| formula | symmetry | case | functional | volume [Å³ per atom] |
|---|---|---|---|---|
| trigonal HfZr₃N₄ | P-3m1, trigonal | P-3m1 order with 25% unlike pairs | r²SCAN | 11.9 |